First-principles data

InGaZnO4 with an amorphous structure, O atom (bonded to 3 In; 2.67 Å from the defect) at an O vacancy with one H 2.3 Å away (charge +1; as H on metal; the missing O was bonded to 1 In, 1 Ga and 2 Zn; the metals nearest to the vacant site are Ga at 2.0 Å, Zn at 2.2 Å, Zn at 2.4 Å, In at 3.0 Å and Ga at 3.1 Å) by HSE06 on r2SCAN geometries (remark: such values missed their lab check; a learned potential made the glass) → ¹⁷O quadrupole coupling constant (C_Q) 5.19 MHz
amorphous In-Zn mixed oxide with a molar In-to-Zn ratio of 2:1, O atom (bonded to 3 In and 1 Zn at 2.07 to 2.20 Å), quenched sample no. 8, free of defects by r2SCAN with semicore states (remark: such values missed their lab check; a learned potential made the glass) → ¹⁷O quadrupole coupling constant (C_Q) 3.22 MHz
amorphous Ga-Zn mixed oxide with a molar Ga-to-Zn ratio of 1:2, O atom (bonded to 1 Ga and 3 Zn; 3.15 Å from the defect) (the higher in coupling of 2 such) at an O vacancy (charge 0; the missing O was bonded to 1 Ga and 3 Zn; nearest metals Zn at 1.4 Å, Zn at 1.8 Å, Zn at 1.8 Å, Ga at 3.2 Å and Zn at 3.2 Å) by LAK on r2SCAN geometries (remark: such values missed their lab check; a learned potential made the glass; includes a lasting rearrangement of the glass) → ¹⁷O quadrupole coupling constant (C_Q) -2.39 MHz
amorphous Ga-Zn mixed oxide with a molar Ga-to-Zn ratio of 5:1, O atom (bonded to 3 Ga at 1.80 to 1.95 Å), quenched sample no. 7, free of defects by r2SCAN with semicore states (remark: such values missed their lab check; a learned potential made the glass) → ¹⁷O quadrupole coupling constant (C_Q) 5.24 MHz
amorphous In-Ga mixed oxide with a molar In-to-Ga ratio of 1:1, O atom (bonded to 1 In and 3 Ga at 1.85 to 2.42 Å), quenched sample no. 5, free of defects by r2SCAN with semicore states (remark: such values missed their lab check; a learned potential made the glass) → ¹⁷O quadrupole coupling constant (C_Q) 3.50 MHz
amorphous In-Ga mixed oxide with a molar In-to-Ga ratio of 3:1, O atom (of a hydroxyl; neighbours Ga at 1.99 Å (which has 6 O), In at 2.13 Å (4 O); H at 0.987 Å; 0.99 Å from the defect) at interstitial H (charge -1; as a hydroxyl; nearest metals Ga at 2.7 Å, Ga at 2.7 Å, In at 2.8 Å, In at 2.8 Å and Ga at 3.2 Å) by HSE06 on r2SCAN geometries (remark: such values missed their lab check; a learned potential made the glass; metals trap two of the electrons, and in HSE06 such forms are almost never as stable as charge +1; includes a lasting rearrangement of the glass) → ¹⁷O quadrupole coupling constant (C_Q) 5.54 MHz, asymmetry parameter η of the electric field gradient tensor 0.53
amorphous In-Ga mixed oxide with a molar In-to-Ga ratio of 1:5, O atom (bonded to 1 In and 2 Ga; 3.34 Å from the defect) at interstitial H (charge +1; as a hydroxyl; nearest metals Ga at 2.4 Å, Ga at 2.6 Å, Ga at 2.9 Å, Ga at 2.9 Å and In at 3.1 Å) by HSE06 on r2SCAN geometries (remark: such values missed their lab check; a learned potential made the glass; includes a lasting rearrangement of the glass) → ¹⁷O quadrupole coupling constant (C_Q) -3.96 MHz
amorphous In-Zn oxide (In:Zn = 5:1), O atom (bonded to 4 In at 2.07 to 2.31 Å), defect-free, quenched sample 6 by r2SCAN with semicore states (remark: such values missed their lab check; a learned potential made the glass) → ¹⁷O quadrupole coupling constant (C_Q) -2.15 MHz
a-In–Ga–Zn–O with cation ratio In:Ga:Zn = 2:3:1, O atom (bonded to 3 Ga; 3.71 Å from the defect) at interstitial H (charge -1; as H on metal; nearest metals In at 1.9 Å, In at 2.0 Å, Ga at 3.0 Å, Ga at 3.2 Å and In at 3.4 Å) by LAK on r2SCAN geometries (remark: such values missed their lab check; a learned potential made the glass; the structure isn't a minimum in HSE06; usually not the lowest form at this charge) → ¹⁷O quadrupole coupling constant (C_Q) 5.88 MHz
a-In–Ga–Zn–O with cation ratio In:Ga:Zn = 2:1:2, O atom (bonded to 1 In and 2 Zn; 3.03 Å from the defect) at an O vacancy holding two H (charge 0; as two H on metals; the missing O was bonded to 2 In and 1 Zn; nearest metals Zn at 2.0 Å, In at 2.1 Å, Zn at 2.9 Å, In at 3.1 Å and Zn at 3.4 Å) by HSE06 on r2SCAN geometries (remark: such values missed their lab check; a learned potential made the glass; includes a lasting rearrangement of the glass) → ¹⁷O quadrupole coupling constant (C_Q) 5.61 MHz
a-In–Ga–Zn–O with cation ratio In:Ga:Zn = 1:2:1, O atom (bonded to 1 In and 2 Ga; 3.83 Å from the defect) at an O vacancy (charge +2; the missing O was bonded to 2 Ga and 1 Zn; nearest metals Ga at 1.9 Å, Zn at 2.3 Å, Ga at 2.6 Å, Zn at 3.2 Å and Zn at 3.2 Å) by HSE06 on r2SCAN geometries (remark: such values missed their lab check; a learned potential made the glass) → ¹⁷O quadrupole coupling constant (C_Q) 5.12 MHz
amorphous In-Zn mixed oxide with a molar In-to-Zn ratio of 1:3, O atom (bonded to 2 In and 2 Zn; 3.65 Å from the defect) at an O vacancy with one H 3.4 Å away (charge -1; as H on metal; the missing O was bonded to 4 Zn; the metals nearest to the vacant site are In at 1.8 Å, Zn at 1.9 Å, Zn at 1.9 Å, Zn at 2.7 Å and Zn at 3.1 Å) by LAK on r2SCAN geometries (remark: such values missed their lab check; a learned potential made the glass; it may ionize in a larger cell; metals trap two of the electrons, and in HSE06 such forms are almost never as stable as charge +1; the sign means little, as η is near 1) → ¹⁷O quadrupole coupling constant (C_Q) 1.53 MHz
amorphous Ga-Zn mixed oxide with a molar Ga-to-Zn ratio of 1:1, O atom (bonded to 2 Ga and 1 Zn at 1.84 to 1.98 Å), quenched sample no. 3, free of defects by LAK on r2SCAN geometries (remark: such values missed their lab check; a learned potential made the glass) → ¹⁷O quadrupole coupling constant (C_Q) 4.02 MHz
amorphous In-Ga-Zn oxide (In:Ga:Zn = 5:1:3), O atom (bonded to 1 In, 1 Ga and 2 Zn at 1.87 to 2.24 Å), defect-free, quenched sample 6 by r2SCAN with semicore states (remark: such values missed their lab check; a learned potential made the glass) → ¹⁷O quadrupole coupling constant (C_Q) -1.96 MHz
amorphous In-Zn mixed oxide with a molar In-to-Zn ratio of 1:1, O atom (bonded to 2 In and 1 Zn; 2.74 Å from the defect) at an O vacancy holding one H (charge +1; as H on metal; the missing O was bonded to 2 In and 2 Zn; nearest metals Zn at 1.9 Å, In at 2.1 Å, Zn at 2.6 Å, In at 3.0 Å and In at 3.6 Å) by DFT-r2SCAN (remark: such values missed their lab check; a learned potential made the glass) → ¹⁷O quadrupole coupling constant (C_Q) 3.32 MHz, asymmetry parameter η of the electric field gradient tensor 0.47
amorphous In-Ga-Zn oxide (In:Ga:Zn = 1:4:1), O atom (bonded to 1 In and 2 Ga; 3.44 Å from the defect) at interstitial H (charge +1; as a hydroxyl; nearest metals Ga at 2.3 Å, In at 2.8 Å, Ga at 3.0 Å, Zn at 3.1 Å and Ga at 3.2 Å) by LAK on r2SCAN geometries (remark: such values missed their lab check; a learned potential made the glass; includes a lasting rearrangement of the glass) → ¹⁷O quadrupole coupling constant (C_Q) 4.93 MHz
amorphous In-Ga-Zn oxide (In:Ga:Zn = 3:2:1), O atom (bonded to 2 In and 1 Ga; 2.48 Å from the defect) at interstitial H (charge -1; as a hydroxyl; nearest metals Ga at 2.4 Å, Ga at 2.5 Å, Zn at 2.5 Å, In at 2.7 Å and In at 2.7 Å) by DFT-r2SCAN (remark: such values missed their lab check; a learned potential made the glass; it may ionize in a larger cell; metals trap two of the electrons, and in HSE06 such forms are almost never as stable as charge +1) → ¹⁷O quadrupole coupling constant (C_Q) 4.47 MHz, asymmetry parameter η of the electric field gradient tensor 0.60
a-In–Ga–Zn–O with cation ratio In:Ga:Zn = 2:1:1, O atom (bonded to 1 In, 2 Ga and 1 Zn at 1.89 to 2.36 Å), quenched sample no. 8, free of defects by LAK on r2SCAN geometries (remark: such values missed their lab check; a learned potential made the glass) → ¹⁷O quadrupole coupling constant (C_Q) -3.41 MHz
amorphous In-Ga mixed oxide with a molar In-to-Ga ratio of 2:1, O atom (bonded to 1 In and 2 Ga at 1.84 to 2.13 Å), quenched sample no. 6, free of defects by r2SCAN with semicore states (remark: such values missed their lab check; a learned potential made the glass) → ¹⁷O quadrupole coupling constant (C_Q) 5.87 MHz
amorphous Ga-Zn mixed oxide with a molar Ga-to-Zn ratio of 1:5, O atom (bonded to 1 Ga and 3 Zn; 2.70 Å from the defect) at an O vacancy holding one H (charge +1; as H on metal; the missing O was bonded to 1 Ga and 2 Zn; nearest metals Ga at 1.7 Å, Zn at 1.9 Å, Zn at 2.1 Å, Ga at 3.2 Å and Zn at 3.2 Å) by DFT-r2SCAN (remark: such values missed their lab check; a learned potential made the glass) → ¹⁷O quadrupole coupling constant (C_Q) 3.69 MHz, asymmetry parameter η of the electric field gradient tensor 0.27
amorphous In-Ga mixed oxide with a molar In-to-Ga ratio of 1:2, O atom (bonded to 2 In and 2 Ga at 1.91 to 2.48 Å), quenched sample no. 4, free of defects by LAK on r2SCAN geometries (remark: such values missed their lab check; a learned potential made the glass) → ¹⁷O quadrupole coupling constant (C_Q) 3.20 MHz
a-In–Ga–Zn–O with cation ratio In:Ga:Zn = 1:3:2, O atom (bonded to 1 Ga and 4 Zn; to 4 Zn without the defect; 2.89 Å from the defect) at interstitial H (charge -1; as H on metal; nearest metals In at 1.9 Å, Ga at 1.9 Å, Zn at 2.0 Å, Ga at 3.1 Å and Ga at 3.3 Å) by DFT-r2SCAN (remark: such values missed their lab check; a learned potential made the glass; usually not the lowest form at this charge; the sign means little, as η is near 1) → ¹⁷O quadrupole coupling constant (C_Q) 2.13 MHz, asymmetry parameter η of the electric field gradient tensor 0.95
amorphous Ga-Zn oxide (Ga:Zn = 2:1), O atom (bonded to 2 Ga and 1 Zn at 1.82 to 2.05 Å) (the lower in coupling of 2 such), defect-free, quenched sample 4 by r2SCAN with semicore states (remark: such values missed their lab check; a learned potential made the glass) → ¹⁷O quadrupole coupling constant (C_Q) 4.92 MHz
In2O3 with an amorphous structure, O atom (bonded to 4 In; 3.82 Å from the defect) at interstitial H (charge +1; as a hydroxyl; nearest metals In at 2.4 Å, In at 2.6 Å, In at 2.7 Å, In at 2.9 Å and In at 3.0 Å) by HSE06 on r2SCAN geometries (remark: such values missed their lab check; a learned potential made the glass) → ¹⁷O quadrupole coupling constant (C_Q) 1.79 MHz
a-In–Ga–Zn–O with cation ratio In:Ga:Zn = 3:1:2, O atom (neighbours Ga at 1.89 Å (which has 4 O), In at 2.10 Å (5 O), In at 2.18 Å (6 O), In at 2.33 Å (5 O); 2.7 Å from the defect) at interstitial H (charge -1; as H on metal; nearest metals In at 1.9 Å, In at 2.0 Å, Zn at 2.3 Å, Zn at 2.8 Å and In at 3.2 Å) by HSE06 on r2SCAN geometries (remark: such values missed their lab check; a learned potential made the glass; usually not the lowest form at this charge) → ¹⁷O quadrupole coupling constant (C_Q) 2.93 MHz, asymmetry parameter η of the electric field gradient tensor 0.76
amorphous In-Zn mixed oxide with a molar In-to-Zn ratio of 1:2, O atom (bonded to 2 In and 2 Zn; 3.66 Å from the defect) at an O vacancy (charge 0; the missing O was bonded to 2 In and 1 Zn; nearest metals In at 1.6 Å, Zn at 1.6 Å, In at 2.1 Å, Zn at 2.9 Å and Zn at 3.2 Å) by HSE06 on r2SCAN geometries (remark: such values missed their lab check; a learned potential made the glass) → ¹⁷O quadrupole coupling constant (C_Q) 4.14 MHz
amorphous In-Ga-Zn oxide (In:Ga:Zn = 5:1:6), O atom (bonded to 4 In; 3.51 Å from the defect) at interstitial H (charge +1; as a hydroxyl; nearest metals Ga at 2.6 Å, In at 2.7 Å, In at 2.8 Å, In at 2.9 Å and Zn at 3.3 Å) by LAK on r2SCAN geometries (remark: such values missed their lab check; a learned potential made the glass) → ¹⁷O quadrupole coupling constant (C_Q) -2.48 MHz
amorphous In-Ga-Zn oxide (In:Ga:Zn = 10:1:1), O atom (bonded to 4 In; 3.75 Å from the defect) at interstitial H (charge -1; as a hydroxyl; nearest metals Ga at 2.5 Å, In at 2.7 Å, In at 2.9 Å, In at 2.9 Å and In at 2.9 Å) by HSE06 on r2SCAN geometries (remark: such values missed their lab check; a learned potential made the glass; metals trap two of the electrons, and in HSE06 such forms are almost never as stable as charge +1) → ¹⁷O quadrupole coupling constant (C_Q) 2.13 MHz
a-In–Ga–Zn–O with cation ratio In:Ga:Zn = 4:1:1, O atom (bonded to 2 In and 2 Ga; 3.96 Å from the defect) at an O vacancy holding two H (charge 0; as two H on metals; the missing O was bonded to 3 In and 1 Zn; nearest metals In at 2.2 Å, Zn at 2.2 Å, In at 2.3 Å, In at 2.5 Å and Ga at 3.2 Å) by LAK on r2SCAN geometries (remark: such values missed their lab check; a learned potential made the glass; the sign means little, as η is near 1) → ¹⁷O quadrupole coupling constant (C_Q) -3.46 MHz
Ga2O3 with an amorphous structure, O atom (bonded to 3 Ga; 3.56 Å from the defect) at interstitial H (charge -1; as H on metal; nearest metals Ga at 1.6 Å, Ga at 2.5 Å, Ga at 3.0 Å, Ga at 3.2 Å and Ga at 3.3 Å) by LAK on r2SCAN geometries (remark: such values missed their lab check; a learned potential made the glass; usually not the lowest form at this charge; includes a lasting rearrangement of the glass) → ¹⁷O quadrupole coupling constant (C_Q) 5.01 MHz
a-In–Ga–Zn–O with cation ratio In:Ga:Zn = 1:1:4, O atom (bonded to 4 Zn at 1.95 to 2.01 Å), quenched sample no. 5, free of defects by r2SCAN with semicore states (remark: such values missed their lab check; a learned potential made the glass) → ¹⁷O quadrupole coupling constant (C_Q) -1.69 MHz